First-principles data

When an isolated Mg adatom at the B-type step (triangular microfacet) on Cu(111) is calculated with transition-state theory on PBEsol with r2SCAN+rVV10's prefactor (remark: the same calculation in r2SCAN+rVV10 missed its lab check on barriers; the prefactor is assumed, and may be tenfold off), the rate per path of descending the step by exchange (25 °C) is 1.1e+07 s⁻¹, the rate per path of descending the step by exchange (100 °C) is 1.3e+08 s⁻¹, the rate per path of descending the step by exchange (250 °C) is 2e+09 s⁻¹ and the rate per path of descending the step by exchange (400 °C) is 9.3e+09 s⁻¹. We ran transition-state theory on RPBE with r2SCAN+rVV10's prefactor on an isolated Pd adatom at the B-type step (triangular microfacet) on Al(111) (remark: the same calculation in r2SCAN+rVV10 missed its lab check on barriers; the adatom is metastable, as it's lower once it enters or rearranges the surface; the prefactor is assumed, and may be tenfold off; only a scale, as the barrier is under 3 kT) and found that its rate per path of descending the step by exchange (25 °C) is 1.1e+11 s⁻¹, its rate per path of descending the step by exchange (100 °C) is 1.9e+11 s⁻¹, its rate per path of descending the step by exchange (250 °C) is 3.6e+11 s⁻¹ and its rate per path of descending the step by exchange (400 °C) is 5.2e+11 s⁻¹. We ran transition-state theory on RPBE with r2SCAN+rVV10's prefactor on a stepped Ag(100) surface with a single Mg adatom at a close-packed step (remark: the same calculation in r2SCAN+rVV10 missed its lab check on barriers; the prefactor is assumed, and may be tenfold off) and found that its rate per path of descending the step by exchange (25 °C) is 5.7e+08 s⁻¹, its rate per path of descending the step by exchange (100 °C) is 3.5e+09 s⁻¹, its rate per path of descending the step by exchange (250 °C) is 2.8e+10 s⁻¹ and its rate per path of descending the step by exchange (400 °C) is 8.7e+10 s⁻¹.